Relaxed structures from a DFT study of these cases:
- interstitial C in HfAl (Cmcm)
- interstitial C next to a vacancy of Hf in HfAl (Cmcm)
- off-center C on Al's site in HfAl (Cmcm)
- C at a vacancy of Al near Al on Hf's site in HfAl (Cmcm)
- interstitial C next to a vacancy of Al in HfAl (Cmcm)

They can include metastable forms and reference structures, such as a clean host or a free molecule. Learned potentials proposed many of the starting structures, and made any amorphous part.

A periodic cell (Al96CHf96), relaxed in r2SCAN:
193
Lattice="9.7542 10.8197 8.542 -9.7542 -10.8197 8.542 9.7542 -10.8197 -8.542" pbc="T T T"
Hf 6.491 -12.591 -5.339
Al 8.134 -10.065 -5.339
Hf 8.134 -7.173 -5.339
Hf 11.38 -7.183 -5.339
Hf 4.883 -14.462 -3.201
Al 4.882 -11.576 -3.201
Al 8.121 -11.584 -3.202
Hf 6.506 -9.059 -3.203
Hf 9.752 -9.054 -3.2
Al 6.508 -6.173 -3.206
Al 9.759 -6.169 -3.203
Al 13.001 -6.169 -3.203
Hf 1.626 -17.986 -1.072
Al 3.256 -15.469 -1.07
Hf 3.253 -12.583 -1.071
Hf 6.5 -12.582 -1.06
Al 1.626 -10.057 -1.069
Al 4.876 -10.058 -1.067
Al 8.128 -10.061 -1.065
Hf 1.626 -7.164 -1.08
Hf 4.881 -7.171 -1.067
Hf 8.132 -7.176 -1.07
Hf 11.38 -7.166 -1.064
Al 3.289 -4.658 -1.087
Al 6.516 -4.654 -1.078
Al 9.749 -4.649 -1.066
Al 13.01 -4.649 -1.066
Hf 3.261 -1.763 -1.07
Hf 6.505 -1.762 -1.075
Hf 9.752 -1.763 -1.064
Hf 13.008 -1.763 -1.064
Hf 16.255 -1.762 -1.075
Hf 1.626 -3.668 1.003
Hf 4.905 -3.651 1.038
Al 1.626 -0.731 1.039
Hf -0.003 -19.874 1.064
Al 0.005 -16.989 1.067
Al 3.246 -16.989 1.067
Hf 1.626 -14.467 1.061
Hf 4.87 -14.466 1.073
Al 1.626 -11.581 1.063
Al 4.873 -11.577 1.07
Al 8.126 -11.579 1.071
Hf 0.004 -9.054 1.071
Hf 3.248 -9.054 1.071
Hf 6.502 -9.056 1.07
Hf 9.752 -9.057 1.073
Al 0.007 -6.168 1.059
Al 3.245 -6.168 1.059
Al 6.51 -6.17 1.068
Al 9.752 -6.168 1.069
Al 13.008 -6.168 1.069
Hf 11.38 -3.65 1.072
Hf 8.122 -3.642 1.066
Hf 14.638 -3.642 1.066
Al 4.885 -0.765 1.066
Al 8.124 -0.756 1.066
Al 11.38 -0.761 1.069
Al 14.636 -0.756 1.066
Al 17.875 -0.765 1.066
Al -3.241 -15.474 3.203
Al 0.01 -15.471 3.203
Al 3.242 -15.471 3.203
Hf -3.249 -12.583 3.203
Hf 0.004 -12.581 3.203
Hf 3.248 -12.581 3.203
Hf 6.5 -12.583 3.203
Al -1.624 -10.054 3.203
Al 1.626 -10.074 3.203
Al 4.876 -10.054 3.203
Al 8.126 -10.061 3.203
Hf -1.615 -7.162 3.203
Hf 1.626 -7.21 3.203
Hf 4.866 -7.162 3.203
Hf 8.132 -7.177 3.203
Hf 11.38 -7.167 3.203
Al -3.269 -4.657 3.203
Al 6.52 -4.657 3.203
Al -0.034 -4.626 3.203
Al 3.285 -4.626 3.203
Al 9.747 -4.647 3.203
Al 13.013 -4.647 3.203
C 1.626 -3.372 3.203
Hf 0.017 -1.776 3.203
Hf 3.234 -1.776 3.203
Hf 6.515 -1.771 3.203
Hf 9.743 -1.756 3.203
Hf 13.017 -1.756 3.203
Al 1.626 0.74 3.203
Al 4.871 0.755 3.203
Al 8.125 0.76 3.203
Al 11.38 0.757 3.203
Al 14.635 0.76 3.203
Hf 4.871 3.647 3.203
Hf 8.123 3.646 3.203
Hf 11.38 3.645 3.203
Hf 14.637 3.646 3.203
Hf -4.868 -14.466 5.326
Hf -1.619 -14.466 5.333
Hf 1.626 -14.467 5.346
Hf 4.87 -14.466 5.333
Al -4.874 -11.579 5.336
Al -1.622 -11.577 5.337
Al 1.626 -11.581 5.344
Al 4.873 -11.577 5.337
Al 8.126 -11.579 5.336
Hf -3.251 -9.056 5.337
Hf 0.004 -9.054 5.336
Hf 3.248 -9.054 5.336
Hf 6.502 -9.056 5.337
Hf 9.752 -9.057 5.334
Al -3.258 -6.17 5.339
Al 0.007 -6.168 5.348
Al 3.245 -6.168 5.348
Al 6.51 -6.17 5.339
Al 9.752 -6.168 5.338
Al 13.008 -6.168 5.338
Hf 11.38 -3.65 5.335
Hf 8.122 -3.642 5.341
Al 4.885 -0.765 5.34
Al 8.124 -0.756 5.341
Al 11.38 -0.761 5.337
Hf 3.254 1.766 5.342
Hf 6.5 1.761 5.339
Hf 9.754 1.759 5.336
Hf 13.006 1.759 5.336
Al 6.498 4.647 5.336
Al 9.747 4.646 5.332
Al 13.013 4.646 5.332
Hf -1.654 -3.651 5.368
Hf 1.626 -3.668 5.403
Hf 4.905 -3.651 5.368
Al 1.626 -0.731 5.368
Al -8.129 -10.05 7.463
Al -4.877 -10.061 7.472
Al -1.625 -10.058 7.473
Al 1.626 -10.057 7.475
Al 4.876 -10.058 7.473
Al 8.128 -10.061 7.472
Hf -4.881 -7.176 7.476
Hf -1.629 -7.171 7.473
Hf 1.626 -7.164 7.487
Hf 4.881 -7.171 7.473
Hf 8.132 -7.176 7.476
Al -3.265 -4.654 7.484
Al -0.038 -4.658 7.493
Al 3.289 -4.658 7.493
Al 6.516 -4.654 7.484
Al 9.749 -4.649 7.472
Hf -0.009 -1.763 7.477
Hf 3.261 -1.763 7.477
Hf 6.505 -1.762 7.482
Hf 9.752 -1.763 7.471
Al 1.626 0.769 7.485
Al 4.877 0.758 7.477
Al 8.13 0.762 7.475
Hf 4.873 3.643 7.472
Hf 8.125 3.649 7.475
Al 6.49 6.166 7.464
Al 9.717 6.162 7.455
Hf 9.745 9.056 7.472
Hf -6.5 -9.054 9.606
Hf -3.255 -9.059 9.609
Hf 0 -9.06 9.613
Hf 3.251 -9.06 9.613
Hf 6.506 -9.059 9.609
Al -3.257 -6.173 9.613
Al -0.007 -6.174 9.617
Al 3.259 -6.174 9.617
Al 6.508 -6.173 9.613
Hf 1.626 -3.653 9.6
Hf -1.635 -3.647 9.622
Hf 4.886 -3.647 9.622
Hf 8.135 -3.647 9.615
Al 1.626 -0.762 9.61
Al 4.88 -0.759 9.613
Al 8.132 -0.757 9.612
Hf 3.253 1.763 9.615
Hf 6.504 1.763 9.612
Al 6.496 4.65 9.61
Hf 8.1 7.169 9.58
Al -3.262 -4.654 11.745
Al 0.005 -4.649 11.745
Al 3.246 -4.649 11.745
Hf 0 -1.762 11.745
Hf 3.252 -1.762 11.745
Al 1.626 0.759 11.745
Al 4.88 0.759 11.745
Hf 4.874 3.642 11.745
Hf 1.626 -3.653 13.891
Hf -1.635 -3.647 13.868
Al 1.626 -0.762 13.88
Hf 3.253 1.763 13.876

A periodic cell (Al96CHf95), relaxed in r2SCAN:
192
Lattice="9.7542 10.8197 8.542 -9.7542 -10.8197 8.542 9.7542 -10.8197 -8.542" pbc="T T T"
Hf 6.521 -12.588 -5.365
Hf 11.384 -7.184 -5.358
Al 8.121 -10.062 -5.343
Hf 8.123 -7.176 -5.324
Hf 4.875 -14.471 -3.201
Al 4.904 -11.579 -3.207
Al 8.066 -11.567 -3.18
Hf 9.751 -9.079 -3.214
Hf 6.498 -9.038 -3.199
Al 6.476 -6.163 -3.194
Al 9.769 -6.179 -3.205
Al 12.99 -6.171 -3.204
Al 3.25 -15.469 -1.069
Hf 3.252 -12.582 -1.092
Al 1.629 -10.083 -1.07
Al 8.121 -10.051 -1.062
Al 4.868 -10.047 -1.069
Hf 1.629 -7.231 -1.138
Hf 8.125 -7.168 -1.075
Hf 11.381 -7.169 -1.058
Al 3.109 -4.651 -1.064
Al 9.75 -4.657 -1.072
Al 13.009 -4.65 -1.067
Al 6.51 -4.631 -1.055
Hf 3.26 -1.754 -1.102
Hf 6.526 -1.756 -1.107
Hf 9.748 -1.769 -1.053
Hf 12.999 -1.762 -1.077
Hf 1.63 -18.004 -1.049
Hf 6.489 -12.582 -1.04
Hf 4.851 -7.143 -1.037
Hf 16.275 -1.768 -1.042
Hf 0.026 -19.895 1.068
Al -0.02 -17.001 1.068
Al 3.274 -16.978 1.068
Hf 1.622 -14.478 1.068
Hf 4.885 -14.464 1.068
Al 1.648 -11.592 1.068
Al 4.844 -11.572 1.068
Al 8.133 -11.57 1.068
Hf 0.015 -9.063 1.068
Hf 3.239 -9.05 1.068
Hf 6.495 -9.056 1.068
Hf 9.747 -9.047 1.068
Al 0.101 -6.166 1.068
Al 3.143 -6.164 1.068
Al 6.516 -6.157 1.068
Al 9.747 -6.168 1.068
Al 13.012 -6.169 1.068
Hf 11.37 -3.656 1.068
Hf 4.792 -3.632 1.068
Hf 8.152 -3.633 1.068
Hf 14.628 -3.638 1.068
C 3.231 -2.051 1.068
Al 1.56 -0.906 1.068
Al 4.943 -0.765 1.068
Al 8.127 -0.751 1.068
Al 11.384 -0.76 1.068
Al 14.615 -0.755 1.068
Al 17.935 -0.779 1.068
Al 0.196 -4.596 3.14
Al -3.258 -15.468 3.207
Al 0 -15.477 3.205
Al 3.25 -15.469 3.205
Hf -3.241 -12.582 3.206
Hf 0.003 -12.587 3.188
Hf 3.252 -12.582 3.228
Hf 6.489 -12.582 3.176
Al 1.629 -10.083 3.205
Al 8.121 -10.051 3.198
Al -1.619 -10.042 3.201
Al 4.868 -10.047 3.204
Hf 8.125 -7.168 3.21
Hf 11.381 -7.169 3.193
Hf -1.592 -7.132 3.166
Hf 4.851 -7.143 3.173
Al 3.109 -4.651 3.2
Al 9.75 -4.657 3.207
Al 13.009 -4.65 3.203
Al -3.273 -4.646 3.195
Al 6.51 -4.631 3.19
Hf 3.26 -1.754 3.238
Hf 6.526 -1.756 3.243
Hf 9.748 -1.769 3.189
Hf 12.999 -1.762 3.212
Al 1.638 0.733 3.199
Al 4.869 0.761 3.207
Al 8.136 0.76 3.208
Al 11.374 0.764 3.2
Al 14.636 0.758 3.203
Hf 8.122 3.638 3.186
Hf 14.64 3.641 3.179
Hf 4.882 3.651 3.22
Hf 11.377 3.663 3.221
Hf 1.629 -7.231 3.273
Hf -0.057 -1.736 3.303
Hf -1.63 -14.472 5.336
Hf 1.628 -14.465 5.344
Hf 4.875 -14.471 5.336
Al -4.862 -11.575 5.321
Al -1.599 -11.574 5.328
Al 1.602 -11.584 5.347
Al 4.904 -11.579 5.343
Al 8.066 -11.567 5.316
Hf -3.252 -9.06 5.338
Hf 3.247 -9.064 5.345
Hf 9.751 -9.079 5.349
Hf 0.006 -9.04 5.337
Hf 6.498 -9.038 5.334
Al -3.221 -6.17 5.325
Al 3.28 -6.166 5.349
Al 6.476 -6.163 5.33
Al 9.769 -6.179 5.341
Al 12.99 -6.171 5.34
Al -0.021 -6.145 5.331
Hf 8.124 -3.652 5.341
Hf -1.604 -3.645 5.297
Hf 4.871 -3.649 5.314
Hf 11.382 -3.645 5.333
Al 8.156 -0.755 5.35
Al 11.356 -0.764 5.331
Hf 3.251 1.759 5.347
Hf 6.502 1.76 5.339
Hf 9.76 1.78 5.34
Hf 13.001 1.755 5.332
Al 9.733 4.674 5.347
Al 13.035 4.654 5.328
Hf -4.883 -14.469 5.363
Hf 1.618 -3.652 5.419
Al 1.627 -0.757 5.365
Al 4.892 -0.755 5.356
Al 6.533 4.649 5.352
Hf 9.697 9.084 7.374
Al -8.116 -10.087 7.479
Al -4.885 -10.059 7.47
Al -1.618 -10.06 7.469
Al 1.62 -10.056 7.477
Al 4.882 -10.062 7.474
Al 8.121 -10.062 7.479
Hf -4.872 -7.169 7.457
Hf -1.632 -7.182 7.491
Hf 1.622 -7.156 7.456
Hf 4.886 -7.178 7.499
Hf 8.123 -7.176 7.459
Al -0.039 -4.652 7.485
Al 3.283 -4.652 7.485
Al 9.754 -4.657 7.473
Al -3.234 -4.648 7.461
Al 6.496 -4.649 7.47
Hf -0.014 -1.759 7.468
Hf 3.256 -1.758 7.491
Hf 6.513 -1.762 7.472
Hf 9.758 -1.767 7.49
Al 1.618 0.766 7.48
Al 4.884 0.763 7.481
Al 8.135 0.777 7.477
Hf 4.874 3.646 7.467
Hf 8.162 3.688 7.512
Al 6.481 6.174 7.482
Al 9.95 6.224 7.537
Hf -3.253 -9.057 9.61
Hf -0.007 -9.059 9.61
Hf 3.255 -9.059 9.61
Hf 6.499 -9.061 9.61
Hf -6.504 -9.023 9.61
Al -3.267 -6.167 9.61
Al 0.008 -6.172 9.61
Al 3.237 -6.173 9.61
Al 6.526 -6.166 9.61
Hf 1.625 -3.655 9.61
Hf -1.641 -3.639 9.61
Hf 4.887 -3.644 9.61
Hf 8.131 -3.642 9.61
Al 1.608 -0.761 9.61
Al 4.897 -0.756 9.61
Al 8.124 -0.75 9.61
Hf 3.253 1.76 9.61
Hf 6.507 1.775 9.61
Al 6.485 4.659 9.61
Hf 8.14 7.167 9.61
Al -0.039 -4.652 11.734
Al 3.283 -4.652 11.734
Hf 3.256 -1.758 11.729
Al 1.618 0.766 11.739
Al 4.884 0.763 11.739
Al -3.234 -4.648 11.759
Hf -0.014 -1.759 11.751
Hf 4.874 3.646 11.752
Hf 1.618 -3.652 13.801
Hf -1.604 -3.645 13.922
Al 1.627 -0.757 13.855
Hf 3.251 1.759 13.873

A periodic cell (Al95CHf96), relaxed in r2SCAN:
192
Lattice="9.7542 10.8197 8.542 -9.7542 -10.8197 8.542 9.7542 -10.8197 -8.542" pbc="T T T"
Al 8.117 -10.06 -5.352
Hf 8.125 -7.17 -5.363
Hf 6.452 -12.605 -5.292
Hf 11.38 -7.169 -5.344
Al 8.229 -11.608 -3.266
Hf 4.877 -14.461 -3.194
Al 4.84 -11.571 -3.194
Hf 6.511 -9.075 -3.209
Hf 9.765 -9.041 -3.207
Al 6.522 -6.178 -3.212
Al 9.747 -6.165 -3.213
Al 13.013 -6.165 -3.213
Hf 1.626 -17.989 -1.063
Al 3.251 -15.471 -1.063
Hf 6.532 -12.578 -1.118
Al 1.626 -10.05 -1.056
Al 4.895 -10.067 -1.065
Al 8.148 -10.078 -1.086
Hf 4.903 -7.185 -1.08
Hf 8.139 -7.188 -1.072
Hf 11.38 -7.183 -1.089
Al 6.525 -4.665 -1.078
Al 9.759 -4.651 -1.071
Al 13.001 -4.651 -1.071
Al 3.315 -4.624 -1.05
Hf 6.554 -1.785 -1.115
Hf 9.755 -1.759 -1.066
Hf 13.005 -1.759 -1.066
Hf 16.206 -1.785 -1.115
Hf 3.251 -12.582 -1.046
Hf 1.626 -7.144 -1.025
Hf 3.15 -1.666 -0.697
Hf -0.034 -19.918 1.068
Al 0.013 -16.999 1.068
Al 3.239 -16.999 1.068
Hf 1.626 -14.46 1.068
Hf 4.878 -14.475 1.068
Al 1.626 -11.571 1.068
Al 4.925 -11.594 1.068
Al 8.135 -11.592 1.068
Hf -0.019 -9.068 1.068
Hf 3.27 -9.068 1.068
Hf 6.526 -9.063 1.068
Hf 9.757 -9.069 1.068
Al -0.081 -6.198 1.068
Al 3.333 -6.198 1.068
Al 6.521 -6.18 1.068
Al 9.765 -6.176 1.068
Al 12.994 -6.176 1.068
Hf 1.626 -3.828 1.068
Hf 4.958 -3.652 1.068
Hf 8.132 -3.646 1.068
Hf 11.38 -3.636 1.068
Hf 14.628 -3.646 1.068
C 1.626 -1.597 1.068
Al 8.126 -0.755 1.068
Al 11.38 -0.753 1.068
Al 14.634 -0.755 1.068
Al 5.112 -0.722 1.068
Al 17.648 -0.722 1.068
Hf 0.102 -1.666 2.833
Hf 3.15 -1.666 2.833
Al -3.25 -15.466 3.2
Al 0 -15.471 3.199
Al 3.251 -15.471 3.199
Hf 0.001 -12.582 3.181
Hf 3.251 -12.582 3.181
Al -1.643 -10.067 3.201
Al 1.626 -10.05 3.192
Al 4.895 -10.067 3.201
Al 8.148 -10.078 3.221
Hf -1.651 -7.185 3.215
Hf 4.903 -7.185 3.215
Hf 8.139 -7.188 3.207
Hf 11.38 -7.183 3.224
Hf 1.626 -7.144 3.161
Al -3.274 -4.665 3.213
Al 6.525 -4.665 3.213
Al 9.759 -4.651 3.206
Al 13.001 -4.651 3.206
Al -0.063 -4.624 3.186
Al 3.315 -4.624 3.186
Hf 9.755 -1.759 3.202
Hf 13.005 -1.759 3.202
Al 1.626 0.801 3.18
Al 4.889 0.76 3.19
Al 8.148 0.767 3.211
Al 11.38 0.763 3.213
Al 14.612 0.767 3.211
Hf 4.881 3.65 3.179
Hf 8.141 3.661 3.22
Hf 11.38 3.651 3.217
Hf 14.619 3.661 3.22
Hf -3.281 -12.578 3.253
Hf 6.532 -12.578 3.253
Hf 6.554 -1.785 3.25
Al 1.626 -0.786 5.238
Hf -4.865 -14.478 5.333
Hf -1.625 -14.461 5.329
Hf 1.626 -14.468 5.332
Hf 4.877 -14.461 5.329
Al -1.589 -11.571 5.33
Al 1.626 -11.577 5.326
Al 4.84 -11.571 5.33
Hf -3.26 -9.075 5.344
Hf 6.511 -9.075 5.344
Hf 0.006 -9.044 5.32
Hf 3.246 -9.044 5.32
Hf 9.765 -9.041 5.342
Al -3.271 -6.178 5.347
Al 0.013 -6.155 5.317
Al 3.239 -6.155 5.317
Al 6.522 -6.178 5.347
Al 9.747 -6.165 5.348
Al 13.013 -6.165 5.348
Hf -1.637 -3.659 5.344
Hf 4.889 -3.659 5.344
Hf 1.626 -3.633 5.274
Hf 8.129 -3.641 5.348
Hf 11.38 -3.648 5.346
Al 4.776 -0.789 5.276
Al 8.165 -0.751 5.348
Hf 6.495 1.745 5.333
Hf 3.241 1.779 5.336
Al 6.483 4.642 5.33
Al -4.978 -11.608 5.401
Al 8.229 -11.608 5.401
Al 11.38 -0.757 5.352
Hf 9.76 1.776 5.358
Hf 13 1.776 5.358
Al 9.767 4.665 5.361
Al 12.993 4.665 5.361
Hf 6.474 -1.758 7.425
Al -4.866 -10.06 7.488
Al -1.606 -10.053 7.466
Al 1.626 -10.056 7.465
Al 4.857 -10.053 7.466
Al 8.117 -10.06 7.488
Al -8.129 -10.019 7.497
Hf -4.873 -7.17 7.498
Hf -1.613 -7.159 7.457
Hf 1.626 -7.169 7.46
Hf 4.864 -7.159 7.457
Hf 8.125 -7.17 7.498
Al 9.754 -4.651 7.479
Al -3.253 -4.646 7.477
Al 0.023 -4.641 7.459
Al 3.228 -4.641 7.459
Al 6.504 -4.646 7.477
Hf 0.024 -1.767 7.468
Hf 3.227 -1.767 7.468
Hf 9.755 -1.763 7.496
Al 1.626 0.744 7.454
Al 4.857 0.741 7.456
Al 8.111 0.753 7.477
Hf 4.866 3.632 7.47
Hf 8.103 3.635 7.462
Al 6.48 6.154 7.464
Al 9.691 6.195 7.492
Hf 9.856 9.153 7.845
Hf -6.469 -9.099 9.61
Hf 0.007 -9.055 9.61
Hf 3.244 -9.055 9.61
Hf -3.211 -9.016 9.61
Hf 6.462 -9.016 9.61
Al -3.222 -6.153 9.61
Al 0.01 -6.166 9.61
Al 3.241 -6.166 9.61
Al 6.473 -6.153 9.61
Hf 8.128 -3.655 9.61
Hf -1.608 -3.65 9.61
Hf 1.626 -3.64 9.61
Hf 4.86 -3.65 9.61
Al 1.626 -0.755 9.61
Al 4.871 -0.772 9.61
Al 8.081 -0.774 9.61
Hf 3.248 1.751 9.61
Hf 6.479 1.756 9.61
Al 6.484 4.64 9.61
Hf 8.048 7.167 9.61
Al -3.253 -4.646 11.742
Hf 4.866 3.632 11.749
Al 0.023 -4.641 11.761
Al 3.228 -4.641 11.761
Hf 0.024 -1.767 11.752
Hf 3.227 -1.767 11.752
Al 1.626 0.744 11.766
Al 4.857 0.741 11.763
Hf -1.637 -3.659 13.875
Hf 1.626 -3.633 13.945
Hf 3.241 1.779 13.884
Al 1.626 -0.786 13.981

A periodic cell (Al96CHf95), relaxed in r2SCAN:
192
Lattice="9.7542 10.8197 8.542 -9.7542 -10.8197 8.542 9.7542 -10.8197 -8.542" pbc="T T T"
Hf 6.52 -12.583 -5.357
Hf 11.381 -7.161 -5.354
Al 8.134 -10.06 -5.34
Hf 8.123 -7.173 -5.314
Hf 4.88 -14.469 -3.199
Al 4.885 -11.578 -3.21
Al 8.128 -11.581 -3.204
Hf 9.751 -9.054 -3.197
Hf 6.502 -9.048 -3.192
Al 6.463 -6.164 -3.193
Al 9.772 -6.166 -3.201
Al 12.989 -6.168 -3.203
Hf 1.625 -17.985 -1.056
Al 3.254 -15.469 -1.068
Hf 3.261 -12.587 -1.074
Hf 6.501 -12.578 -1.067
Al 1.629 -10.1 -1.071
Al 4.869 -10.052 -1.07
Al 8.126 -10.055 -1.064
Hf 1.614 -7.267 -1.133
Hf 8.12 -7.157 -1.08
Hf 11.381 -7.18 -1.056
Al 9.788 -4.652 -1.068
Al 12.983 -4.65 -1.07
Al 6.488 -4.596 -1.06
C 4.808 -3.368 -1.06
Hf 3.269 -1.807 -1.063
Hf 6.496 -1.763 -1.061
Hf 9.758 -1.768 -1.064
Hf 13.008 -1.762 -1.066
Hf 16.255 -1.76 -1.057
Hf 4.824 -7.148 -1.038
Al 3.066 -6.114 1.016
Hf 14.615 -3.633 1.047
Al 1.596 -3.378 1.016
Hf 0.005 -19.866 1.063
Al -0.029 -16.989 1.064
Al 3.281 -16.984 1.067
Hf 1.628 -14.481 1.07
Hf 4.887 -14.457 1.063
Al 1.635 -11.598 1.067
Al 4.871 -11.57 1.073
Al 8.127 -11.574 1.071
Hf 0.012 -9.073 1.065
Hf 3.236 -9.051 1.057
Hf 6.486 -9.037 1.059
Hf 9.757 -9.048 1.063
Al 0.14 -6.181 1.072
Al 6.514 -6.154 1.058
Al 9.746 -6.163 1.064
Al 13.019 -6.169 1.066
Hf 4.803 -3.709 1.092
Hf 8.146 -3.636 1.073
Hf 11.387 -3.65 1.08
Al 8.137 -0.757 1.073
Al 11.378 -0.761 1.068
Al 14.627 -0.752 1.07
Al 17.907 -0.768 1.06
Al 1.626 -0.696 1.07
Al 4.854 -0.74 1.088
Al -3.23 -15.474 3.205
Al -0.009 -15.47 3.196
Al 3.264 -15.468 3.205
Hf -3.243 -12.583 3.203
Hf 0 -12.582 3.198
Hf 3.252 -12.59 3.213
Hf 6.507 -12.579 3.211
Al 1.633 -10.091 3.202
Al 8.127 -10.055 3.2
Al -1.627 -10.044 3.203
Al 4.867 -10.037 3.202
Hf 8.122 -7.167 3.203
Hf 11.383 -7.165 3.19
Hf -1.591 -7.124 3.152
Hf 4.818 -7.112 3.152
Al -3.284 -4.645 3.188
Al 0.159 -4.639 3.188
Al 3.038 -4.647 3.179
Al 6.536 -4.646 3.19
Al 9.748 -4.649 3.206
Al 13.019 -4.65 3.202
Hf 0.009 -1.768 3.194
Hf 3.227 -1.761 3.195
Hf 6.491 -1.764 3.19
Hf 9.753 -1.762 3.207
Hf 13.006 -1.771 3.197
Al 1.619 0.767 3.215
Al 4.871 0.762 3.21
Al 8.12 0.76 3.208
Al 11.384 0.754 3.203
Al 14.634 0.763 3.208
Hf 4.88 3.647 3.226
Hf 8.126 3.648 3.193
Hf 11.376 3.634 3.2
Hf 14.624 3.653 3.186
Hf 1.621 -7.252 3.293
Hf -4.907 -14.502 5.324
Hf -1.609 -14.47 5.332
Hf 1.627 -14.462 5.326
Al -4.877 -11.552 5.314
Al -1.619 -11.581 5.336
Al 1.622 -11.583 5.347
Al 4.881 -11.575 5.338
Al 8.13 -11.579 5.346
Hf 0.004 -9.058 5.343
Hf 3.246 -9.055 5.343
Hf 6.505 -9.054 5.336
Hf 9.754 -9.059 5.341
Hf -3.255 -9.05 5.338
Al -3.219 -6.167 5.324
Al -0.038 -6.166 5.35
Al 6.46 -6.172 5.322
Al 9.765 -6.172 5.334
Al 12.993 -6.166 5.339
Hf 4.836 -3.655 5.264
Hf 8.121 -3.652 5.344
Hf 11.384 -3.652 5.331
Hf -1.603 -3.649 5.284
Al 1.619 -0.768 5.34
Al 4.872 -0.767 5.337
Al 8.118 -0.76 5.337
Al 11.386 -0.772 5.331
Hf 3.248 1.761 5.34
Hf 6.496 1.766 5.346
Hf 9.758 1.76 5.34
Hf 13 1.77 5.341
Al 9.77 4.655 5.344
Hf 4.876 -14.47 5.361
Al 3.273 -6.166 5.352
Hf 1.619 -3.657 5.445
Al 6.533 4.652 5.354
Al 12.969 4.692 5.37
Hf 8.12 -7.166 7.449
Al -8.108 -10.059 7.465
Al -4.89 -10.077 7.475
Al -1.63 -10.065 7.473
Al 1.626 -10.057 7.479
Al 4.877 -10.064 7.473
Al 8.135 -10.06 7.475
Hf -4.868 -7.171 7.454
Hf -1.642 -7.188 7.497
Hf 1.619 -7.156 7.457
Hf 4.886 -7.191 7.497
Al -0.061 -4.656 7.485
Al 3.307 -4.654 7.484
Al 9.758 -4.651 7.469
Al -3.226 -4.645 7.464
Al 6.459 -4.646 7.458
Hf -0.005 -1.763 7.48
Hf 3.249 -1.765 7.481
Hf 6.498 -1.764 7.472
Hf 9.75 -1.767 7.469
Al 1.624 0.757 7.473
Al 4.875 0.757 7.476
Al 8.126 0.769 7.471
Hf 4.875 3.652 7.46
Hf 8.164 3.679 7.525
Al 6.522 6.177 7.488
Al 9.801 6.185 7.503
Hf 9.792 9.041 7.476
Hf -3.254 -9.058 9.611
Hf -0.006 -9.061 9.613
Hf 3.257 -9.061 9.613
Hf 6.503 -9.064 9.61
Hf -6.508 -9.038 9.619
Al -3.273 -6.164 9.615
Al 0.001 -6.174 9.608
Al 3.237 -6.177 9.604
Al 6.523 -6.17 9.608
Hf 1.621 -3.654 9.582
Hf 4.881 -3.652 9.64
Hf -1.638 -3.645 9.63
Hf 8.119 -3.64 9.592
Al 1.619 -0.759 9.611
Al 4.877 -0.761 9.61
Al 8.129 -0.755 9.607
Hf 3.246 1.764 9.607
Hf 6.506 1.771 9.604
Al 6.46 4.657 9.609
Hf 8.18 7.142 9.642
Al 0.005 -4.657 11.738
Al 3.217 -4.67 11.734
Hf 3.244 -1.768 11.741
Al 1.624 0.763 11.745
Al 4.881 0.764 11.734
Al -3.247 -4.645 11.763
Hf 0.002 -1.767 11.752
Hf 4.87 3.643 11.759
Hf 1.615 -3.639 13.831
Hf -1.585 -3.642 13.894
Al 1.642 -0.761 13.878
Hf 3.255 1.774 13.871
